Calculated properties

Within r²SCAN, monoclinic RhIrGe4 (space group C2/c, No. 15) is found to have a n(Rh 4d) per atom summed over filled states of 8.4, a rhodium 4d band centre (filled states only, Fermi level at zero) of -2.93 eV, a n(Ir 5d) per atom summed over filled states of 8.1, an iridium 5d band centre (filled states only, Fermi level at zero) of -3.15 eV, a n(Ge 4s) per atom summed over filled states of 1.4 and a germanium 4s band centre (filled states only, Fermi level at zero) of -8.79 eV.
monoclinic Ag3ClF5 (space group C2/m, No. 12) was studied in r²SCAN, where its computed Eg equals 0.00 eV.
Within r2SCAN+rVV10, rhombohedral NaBa3US6 (space group R-3c, No. 167) is found to have a main component Vzz of the EFG tensor at Na of -0.75 ×10²¹ V/m², an asymmetry parameter of the electric field gradient at Na of 0.00, an unsigned quadrupole coupling constant (QCC) of Na of 1.88 MHz, a highest Na NQR frequency of 0.942 MHz, a main component Vzz of the EFG tensor at Ba of -6.18 ×10²¹ V/m² and an asymmetry parameter of the electric field gradient at Ba of 0.71.
rhombohedral ordered Hg0.5Cd0.5Po (space group R3m, No. 160) was studied in r2SCAN+rVV10, where its V/N equals 37.9 Å3/atom.
orthorhombic Mg6Pd5As (space group Immm, No. 71) was studied in r²SCAN, where its ε1 at 633 nm equals -11 and its imaginary part of the dielectric constant at a wavelength of 633 nm equals 17.
Within r²SCAN, tetragonal MnNi6Rh (space group P4/mmm, No. 123) is found to have a Mn atomic magnetic moment μ(Mn) of 3.65 μB and a Rh atomic magnetic moment μ(Rh) of 0.97 μB.
Within r²SCAN, tetragonal BaSrNbO4 (space group I4mm, No. 107) is found to have a modulus of rigidity of 61.0 GPa, a Young's modulus of elasticity of 158 GPa, a Poisson's ratio (μ) of 0.30, a density of 5.90 g cm⁻³, a bulk modulus (K) of 131 GPa and an elastic anisotropy index Aᵁ of 0.36.
Within r²SCAN, the 155Gd Mössbauer spectrum of monoclinic Na9GdSi4S12 (space group C2, No. 5) is found to have a Gd isomer shift relative to the SmPd3 source of 0.50 mm/s, a signed quadrupole coupling constant (QCC) of Gd of -2.04 mm/s, a main component Vzz of the EFG tensor at Gd of -4.63 ×10²¹ V/m² and an asymmetry parameter of the electric field gradient at Gd of 0.02.